When Ru$_{2}$ErBa$_{3}$O$_{9}$ in P6$_{3}$/mmc is calculated with DFT-r2SCAN (remark: without LO-TO splitting), the highest Γ-point phonon frequency is 797 cm-1.
We ran DFT-r2SCAN on CuCNH$_{2}$S$_{2}$ in P2$_{1}$2$_{1}$2$_{1}$ and found that its ν of the strongest IR band is 3391 cm-1, its integrated intensity of the strongest infrared absorption band is 1004 km/mol, its total integrated IR intensity is 4378 km/mol and its highest LO frequency of the IR-active modes is 3532 cm-1.